First-principles data

Compound & Space group & System & Theory & Remark & Density of electronic states g(E) within roughly 0.2 eV on either side of the Fermi level [states/eV per atom] \\
\hline
YAuAgIn(110) & #216 & 7.3 Å film & DFT-r2SCAN & - & 0.625 \\
Mg3La3PdAu2(10-10) & #189 & 13.4 Å film & DFT-PBEsol & - & 0.947 \\
NbRh3 & Pm-3m & (311) surface, 4.6 Å film & DFT (LDA) & - & 1.164 \\
Y3PtPd2In3(10-10) & #189 & 6.6 Å film & HSE12s & doubtful & 0.557 \\